First-principles data

Hf3C2O (space group P-3m1) was studied in SevenNet-0 (machine-learned potential), where its atomic volume equals 12.3 A^3/atom.
Within r²SCAN+D3(BJ), Ag2Cu (space group I4/mmm) is found to have an atomic volume of 15.0 A^3/atom.
Within EAM (force field), Cu2Ag2Ti3Zr (space group I4mm) (remark: doubtful: it relaxed to a cell whose proportions differ from the given one's by over 8%) is found to have an atomic volume of 16.8 A^3/atom.
Within r²SCAN+SOC, AuPtRhY (space group Pmmm) is found to have an atomic volume of 17.4 A^3/atom.
Mo4Se3 (space group R-3m) was studied in r²SCAN+rVV10, where its atomic volume equals 17.4 A^3/atom.
CoIr2Zr (space group C2/m) was studied in HISS, where its atomic volume equals 14.3 A^3/atom.
CsCdTlCl6 (space group P312) was studied in rev-vdW-DF2, where its atomic volume equals 33.9 A^3/atom.
Within r²SCAN+SOC, CsC2 (space group I4/mmm) is found to have an atomic volume of 29.6 A^3/atom.
CaRb2Cl2Br2 (space group I4/mmm) was studied in r²SCAN+rVV10, where its atomic volume equals 34.4 A^3/atom.
Within r²SCAN+D3(BJ), Mo3SnS5Te3 (space group P3m1) is found to have an atomic volume of 22.2 A^3/atom.
Within TM, Sr2SiO4 (space group I4/mmm) is found to have an atomic volume of 12.1 A^3/atom.
ZnInScSe3 (space group Cmcm) ((010) plane strained biaxially by +1%) was studied in r²SCAN+rVV10, where its atomic volume equals 24.4 A^3/atom.